Calculated properties

According to r2SCAN meta-GGA, a substitutional rhodium atom in Os (P6_3/mmc) has a Bader charge of Rh of -0.13 e, a magnetic moment of Rh of 0 μB, a relaxation volume of -0.4 Å³ and a shortest Rh-Os distance of 2.68 Å. According to r²SCAN+rVV10 with HSE06 band edges, Pd on Al's site in AlSb (F-43m) (remark: a further charge may be stable) has a highest stable charge of 0.00 e. At the r²SCAN with a full core hole level, an O atom (neighbours Zn at 1.92 Å (which has 3 O), Ga at 2.10 Å (5 O), In at 2.10 Å (5 O), In at 2.58 Å (6 O); 3.3 Å from the defect) at an O vacancy (charge 0; the missing O was bonded to 1 In, 1 Ga and 1 Zn; nearest metals Ga at 1.5 Å, In at 1.7 Å, Zn at 2.3 Å, In at 3.2 Å and Zn at 3.4 Å) in amorphous In-Ga-Zn oxide (In:Ga:Zn = 4:2:3) (remark: such values missed their lab check; a learned potential made the glass) shows a shift of the onset of the O K-edge absorption (relative to the same atom without the defect) of 0.07 eV and a shift of the centroid of the O K-edge absorption (relative to the same atom without the defect) of -0.33 eV. According to DFT (PBEsol), a 5-atom Pt cluster on Rh(111) (lowest flat-lying form) has a shortest Pt-Pt distance within the cluster of 2.58 Å, a shortest distance to a surface Rh atom of 2.57 Å, a net Bader charge on the cluster of -0.69 e, a net Hirshfeld spin moment on the cluster of 0.0 μB and an adhesion energy against the free cluster frozen in this shape (positive if bound) of 13.53 eV. According to ωB97X-D3(BJ), the transition state of the gas-phase protolysis MoCp2Cl2 + N2H4 → Mo(NH2NH)CpCl2 + CpH (triplet-state reaction, step 2 out of 2) has a Mo-C distance (bond that the reaction breaks) of 4.11 Å, a Mo-C Mayer bond order (bond that the reaction breaks) of 0.00, a H-N distance (bond that the reaction breaks) of 1.26 Å, a H-N Mayer bond order (bond that the reaction breaks) of 0.40, a Mo-N distance (bond that the reaction forms) of 2.07 Å and a Mo-N Mayer bond order (bond that the reaction forms) of 1.31. At the HSE06 on r²SCAN geometries level, an O atom (bonded to 3 In and 1 Ga; 3.11 Å from the defect) at an O vacancy with one H 2.1 Å away (charge -1; as H on metal; the missing O was bonded to 1 In and 2 Ga; the metals nearest to the vacant site are Ga at 1.4 Å, In at 1.7 Å, Ga at 2.5 Å, Ga at 3.4 Å and Ga at 3.4 Å) in amorphous In-Ga oxide (In:Ga = 1:1) (remark: such values missed their lab check; a learned potential made the glass; the structure isn't a minimum in HSE06; metals trap two of the electrons, and in HSE06 such forms are almost never as stable as charge +1; the sign means little, as η is near 1) shows a quadrupole coupling C_Q of ¹⁷O of -1.31 MHz. At the r2SCAN meta-GGA level, an O atom (bonded to 4 Zn; 2.14 Å from the defect) at interstitial H (charge -1; as H on metal; nearest metals Zn at 1.5 Å, Zn at 1.8 Å, Zn at 2.1 Å, Zn at 2.7 Å and Zn at 3.1 Å) in amorphous In-Zn oxide (In:Zn = 1:3) (remark: such values missed their lab check; a learned potential made the glass; usually not the lowest form at this charge) shows a quadrupole coupling C_Q of ¹⁷O of -1.90 MHz and a field-gradient asymmetry η of 0.69. At the PBEsol on HSE06 geometries level, a substitutional silver atom in cubic diamond (C) (charge +1, spin 1, about C3v symmetry, nucleus: C with 4 C at 1.52 to 1.55 Å, 2.27 Å from the atom with the most spin, mean of 6 alike) shows an isotropic ¹³C hyperfine coupling a of 15.1 MHz, an axial ¹³C hyperfine coupling b (A∥ = a + 2b) of 2.29 MHz and a net spin on the atom (in its Voronoi cell) of 0.035 electrons. At the r²SCAN+rVV10//rev-vdW-DF2 level, Ir(cyclo[CCHCHCHCH])(CH2CHCHCH2)* on the Ir(100) surface (remark: the same calculation in rev-vdW-DF2 missed its lab check; an adsorbate's ring lies on the surface, and has nearly left its metal) shows a formation energy (against Ir(s), CH4(g) and H2(g)) of 6.95 eV. At the r2SCAN meta-GGA level, CdTe (F-43m) (sheared along [001] on (110), cell otherwise free to relax) shows a shear modulus (at small strain) of 20 GPa. According to PBEsol on HSE06 geometries, silicon at the aluminum position next to silicon at the aluminum position in theta-Al2O3 (charge +1, spin 1/2, on the Al site with 4 O at a mean 1.77 Å and the Al site with 4 O at a mean 1.77 Å, about Cs symmetry, nucleus: O with 1 Si at 1.67 Å and 2 Al at 1.92 Å, 1.67 Å from the atom with the most spin, mean of 2 alike) (remark: this charge is never the stable one) has an isotropic ¹⁷O hyperfine coupling a of -73.5 MHz, an axial ¹⁷O hyperfine coupling b (A∥ = a + 2b) of -6.91 MHz and a net spin on the atom (in its Voronoi cell) of 0.057 electrons. At the r²SCAN ΔSCF on r²SCAN+rVV10 geometries level, an F atom (bonded to S; F-S 1.69 Å; one of 2 alike) of intact adsorbed SF4 on bare Cu(111) (coverage 1.14 per nm²) (remark: its lab check passed, but had no case like this) shows a core-level F 1s binding energy (from the Fermi level, calibrated to one measured line) of 685.01 eV. At the ωB97M-V//ωB97X-D3(BJ) level, Cr(CO)5(NH3)⁺ → NH3⁺ + Cr(CO)5 (gas phase) (remark: not checked against measurements; far from the other functionals; the double hybrid and the other functionals disagree) shows a dissociation energy at 0 K of 4.46 eV. According to binary-encounter-Bethe (BEB) theory on G0W0 levels//ωB97X-D3(BJ), gaseous Si(nPr)Cl (name: chloro(propyl)silicon) (remark: not checked against measurements) has an electron-impact ionization rate coefficient (Maxwellian electrons, kT = 2 eV) of 5e-16 m³/s, an electron-impact ionization rate coefficient (Maxwellian electrons, kT = 3 eV) of 3.8e-15 m³/s, an electron-impact ionization rate coefficient (Maxwellian electrons, kT = 5 eV) of 2.4e-14 m³/s and an electron-impact ionization rate coefficient (Maxwellian electrons, kT = 10 eV) of 1.2e-13 m³/s. At the r2SCAN meta-GGA level, H interstitial near the amorphous La2O3/amorphous HfO2 interface (distance to interface 1 = 2.6 Å, in a-HfO2, CN(O) = 1 at q = +1, CN(Hf) = 1 and CN(La) = 2 at q = -1) (remark: one site in one model; the H stays a proton, with its electrons on the stack's own atoms; not converged with the cell's size; a charge may be bound only by the small cell; its depth differs with its charge; the same calculation in HSE06 missed its lab check) shows an effective correlation energy U (charge 0) of -2.77 eV. According to r2SCAN meta-GGA, a Ga atom (bonded to 4 O; 3.79 Å from the defect) at interstitial H (charge -1; as H on metal; nearest metals Ga at 1.5 Å, Ga at 3.0 Å, Ga at 3.0 Å, Ga at 3.2 Å and Ga at 3.3 Å) in a-InGaO (In:Ga = 1:5) (remark: not checked against measurements; a learned potential made the glass; usually not the lowest form at this charge; without the cell's charged background, about 0.2 eV higher per unit of positive charge; with the core hole its sign may differ) has an initial-state Ga 1s binding-energy shift (relative to its element's mean in the defect-free film) of -0.15 eV and an initial-state Ga 1s binding-energy shift (relative to the same atom without the defect) of -0.02 eV. At the HSE06 hybrid DFT level, an O vacancy near the Al2O3/In-terminated InP(001) interface (0.1 Å into the amorphous Al2O3 from interface 1, the upper cation-terminated (001) face of InP against Al2O3, at a site bonded to 1 Al + 2 In) (remark: one site in one model) shows a net spin moment (charge state +1) of 1 μB, a shortest distance across the vacancy, Al-In (charge state +1) of 3.18 Å and a largest Hirshfeld spin of one atom, on In (charge state +1) of 0.28 μB. According to r²SCAN molecular dynamics, the recoil ejection of Cl from the surface of initially clean asymmetric-dimer Si(100)-p(2×2) with Cl added to a coverage of 8.5 × 10¹⁴ atoms/cm² (chlorine at the very top of the slab, attached through 1 Cl–Si bond, recoiling perpendicularly outward, 0 K, 1.18 nm² cell) (remark: not checked against measurements; may be off, as the trajectory didn't conserve energy well) has an outward kinetic energy left to the Cl3Si once it has escaped (estimated after a recoil of 4.509 eV) of 0.10 eV. At the DFT (PBEsol) level, charge-compensated Al/Gd co-doped polar orthorhombic Hf0.5Zr0.5O2 (Pca2_1) with Al on 3.12% and Gd on 3.12% of cation sites and vacancies on 1.56% of O sites (fully relaxed, single Hf15Zr15AlGdO63 SQS) (remark: not checked against measurements) shows a Hill bulk modulus of 200 GPa and a Hill shear modulus of 97 GPa. According to rev-vdW-DF2//r²SCAN+rVV10, ZrCp(NMe2)3 adsorbed on hydroxylated rutile SnO2(110), with 4.7 terminal OH and 4.7 bridging OH per nm² (adsorbed without dissociation, 0.78/nm²) (remark: not checked against measurements; the gap nearly closes, so it's sensitive to the cell and method; depends on the slab's thickness; at best metastable, as a reacted form is lower in r2SCAN+rVV10) has an adsorption energy (negative if bound) of -0.86 eV. According to r²SCAN with a full core hole, an O atom (neighbours Ga at 1.92 Å (which has 4 O), Ga at 2.00 Å (5 O), In at 2.32 Å (6 O), In at 2.34 Å (6 O); 2.5 Å from the defect) at an O vacancy (charge +2; the missing O was bonded to 3 In and 1 Ga; nearest metals In at 2.0 Å, In at 2.0 Å, Ga at 2.2 Å, In at 2.6 Å and Ga at 3.7 Å) in a-InGaO (In:Ga = 3:1) (broadening width 1 eV, energies corrected to reproduce the experimental peak in ZnO) (remark: not checked against measurements; a learned potential made the glass) has a peak cross-section of the O K-edge absorption (1st of 2 peaks) of 1.22 Mb and a peak cross-section of the O K-edge absorption (2nd of 2 peaks) of 0.80 Mb. At the transition-state theory on HSE06-D3(BJ)//r²SCAN+rVV10 level, the etch step *Ga + *AsH + HF(g) + NH3(g) → *Ga-F + *AsH-H + NH3(g) (HF splitting its H-F bond over Ga and AsH, with NH3 as the proton's relay) on GaAs(110) with Ga–OH and As–H termination, one ligand per top-layer atom (cell area 1.35 nm²) (remark: not checked against measurements; the products lie above the transition state; the surface is metastable, as it has a lower form; this method's largest rise lies between other states) shows a log10 of the rate constant of crossing the barrier in s⁻¹ (from an intermediate, 25 °C) of -19.5, a log10 of the rate constant of crossing the barrier in s⁻¹ (from an intermediate, 250 °C) of -4.7 and a log10 of the rate constant of crossing the barrier in s⁻¹ (from an intermediate, 600 °C) of 3.4. At the LAK on r²SCAN geometries level, a Zn atom (bonded to 4 O; 3.24 Å from the defect) at interstitial H (charge +1; as a hydroxyl; nearest metals Zn at 2.4 Å, Zn at 2.6 Å, Zn at 3.1 Å, Ga at 3.1 Å and Zn at 3.1 Å) in amorphous Ga-Zn oxide (Ga:Zn = 1:5) (remark: such values missed their lab check; a learned potential made the glass) shows a quadrupole coupling C_Q of ⁶⁷Zn of 9.2 MHz. At the r2SCAN meta-GGA level, silver at the silicon position in Pd2Si (P-62m) (lowest-energy inequivalent site, rich limits bounded by the elemental phases or spontaneous vacancy formation, competing compounds not considered) (remark: not checked against measurements) shows a solution energy (Pd-rich, Ag from bulk Ag) of -0.24 eV and a solution energy (Si-rich, Ag from bulk Ag) of 1.84 eV. According to HSE06 + transition-state theory with a kT/h prefactor, a Si dangling bond with back-bonds to two Si and one O near the interface between SiO2 and Si0.75Ge0.25(001) pseudomorphic to Si (0.7 Å into the Si0.75Ge0.25 from interface 2, total charge 0, reaction: Si• + H2O → Si-OH + H) (remark: one path at one site in one model; the bonds that change differ from those named; the released atom ends up bonded, not free; an end point may not be fully relaxed; only one step of a longer route, starting from an intermediate; not checked against measurements) has a log10 of the zero-point-corrected reverse rate per second (at 125 °C) of 1.1 and a log10 of the zero-point-corrected reverse rate per second (at 400 °C) of 6.2. According to a mean-field microkinetic model on optB88-vdW//rev-vdW-DF2 (worse than guessing on published processes), thermal ALD of Ti5Si3 on Si/Ti-terminated Ti5Si3(0001) from Ti(N(CH3)2)4, then Si2Cl6, then H2 (doses: 10 Pa for 2 s then 100 Pa for 10 s then 100 Pa for 10 s, with 5 s purges) (remark: this model missed its lab check; the model has no sink for the precursor's carbon, so any that stays limits growth; some by-products' volatility is assumed; etching; that may be false, as this functional puts deposition too far uphill) has a net Si growth per cycle (300 °C) of -1.9 atoms/nm² and a net Ti growth per cycle (300 °C) of -3.2 atoms/nm². At the RPBE//r²SCAN+rVV10 level, the etch step (*O)3SiF + HF(g) + HF(g) → (*O)2SiF2 + *OH + HF(g) (HF breaking the Si-O back bond, with a second HF as the proton's relay; once the site has reacted with 1 HF) on bare siloxane-reconstructed α-quartz SiO2(0001) (in-plane cell area of 1.44 nm²) (remark: r2SCAN+rVV10 missed its lab check on barriers) shows an activation barrier (from the adsorbed state) of 0.96 eV, a transition-state energy (relative to the separated reactants) of 0.76 eV and a reverse barrier (from the adsorbed products) of 0.39 eV. According to r²SCAN+rVV10//rev-vdW-DF2, the reaction Ru(EtCp)2* → Ru(EtCp)* + (EtCp)* on Al-terminated RuAl(100) precovered with 1.2 (EtCp) per nm² (1.61 nm² cell) (remark: the same calculation in rev-vdW-DF2 missed its lab check on clean surfaces' barriers; the barrier may be too high, as the path starts above the reactants' lowest state; the layer rearranges into a higher form than its reference, and a lower one may exist; the search may have missed a lower arrangement of the layer; the saddle is mainly another motion than the bond's breaking) has an activation barrier from the adsorbed reactant of 3.08 eV and an energy of the transition state relative to the gas-phase reactant of 2.36 eV. At the r²SCAN+rVV10 level, the band of the antisymmetric N-C stretch of CH3 bonded to N (mixed with the rock of CH3 bonded to N; the higher in wavenumber of 2 such; 3 modes per cell) at the reacting site after the step N-H* + Hf(NMe2)4 → N-Hf(NMe2)3* + HNMe2 on amorphous Si3N4 slab bearing 4.3 NH2 and 4.3 NH per square nanometer of surface (simulation cell of 1.2 nm²) (remark: such values missed their lab check in r2SCAN+rVV10; one small patch, and a learned potential made the glass; the product may have lower forms) shows a harmonic wavenumber (intensity-weighted mean) of 1158 cm-1. At the r2SCAN meta-GGA level, Pt on Mg's site in MgO (Fm-3m) (net spin 2 μB at charge 0 and 1 μB at charge -1) (remark: such energies were too low in their lab check) shows a vertical emission energy if radiative (electron capture at charge 0) of 0.10 eV, a vertical photoionization energy (electron release from charge -1) of 3.01 eV, a vertical emission energy if radiative (hole capture at charge -1) of 2.69 eV and a vertical photoionization energy (hole release from charge 0) of 5.59 eV. At the r2SCAN meta-GGA level, a Ga atom (bonded to 5 O; 3.27 Å from the defect) (the lower in coupling of 2 such) at an O vacancy (charge 0; the missing O was bonded to 3 Ga; nearest metals Ga at 1.5 Å, Ga at 1.5 Å, Ga at 2.4 Å, Ga at 2.9 Å and Ga at 3.3 Å) in amorphous Ga-Zn oxide (Ga:Zn = 5:1) (remark: such values missed their lab check; a learned potential made the glass) shows a quadrupole coupling C_Q of ⁷¹Ga of 13.6 MHz and a field-gradient asymmetry η of 0.20. According to RPBE on r²SCAN geometries, bismuth in place of an tantalum atom in amorphous Cu50Ta50 (average over sites) (remark: not checked against measurements; a learned potential made the glass; only 2 sites gave a value; sites were chosen for an easy hop of the host's atom) has a binding energy to a neighbouring Ta vacancy (positive if they attract) of 0.65 eV.